First-principles data

| formula | case | theory | remark | a-axis Born effective charge averaged over the Al atoms [e] | average Born effective charge of Al along the b axis [e] | mean Al Born charge Z* parallel to the c axis [e] | a-axis Born effective charge averaged over the Ti atoms [e] | average Born effective charge of Ti along the b axis [e] | mean Ti Born charge Z* parallel to the c axis [e] |
|---|---|---|---|---|---|---|---|---|---|
| Al-doped anatase TiO2 with 2 Al substituting for Ti and 1 oxygen vacancy per 8 formula units | lowest arrangement found, (101) film at +2% biaxial strain, space group P-1, the ideal anatase cell's axes | PBEsol on r²SCAN+rVV10 geometries | not checked against measurements; for one orientation of the dopants | 3.40 | 2.77 | 3.65 | 5.21 | 5.09 | 4.84 |
| rutile cell of 16 TiO2 formula units with 2 Ti replaced with Al and 1 O atom removed | coherent (110) epitaxy on SnO2, most stable of the configurations tested, P1, ideal rutile setting with a ≤ b | PBEsol on r²SCAN+rVV10 geometries | not checked against measurements; the rutile cell can't hold a distortion that may lower it; for one orientation of the dopants | 3.60 | 3.84 | 3.77 | 5.07 | 5.07 | 5.91 |
| rutile TiO2 with 1 Al_Ti and 1 H_i per 8-f.u. cell | film orientation: (101), in-plane lattice: clamped to SnO2, space group: P1, configuration: lowest in energy found, axes: ideal rutile cell | PBEsol on r²SCAN+rVV10 geometries | not checked against measurements; for one orientation of the dopants | 3.50 | 3.56 | 3.94 | 5.17 | 5.03 | 6.79 |
| rutile cell of 16 TiO2 formula units with 2 Ti replaced with Al and 1 O atom removed | most stable candidate in the search, +1% biaxially strained (101) layer with P1 symmetry, rutile prototype axes | PBEsol on r²SCAN+rVV10 geometries | not checked against measurements; the rutile cell can't hold a distortion that may lower it; for one orientation of the dopants | 3.91 | 3.92 | 3.48 | 5.39 | 5.43 | 7.08 |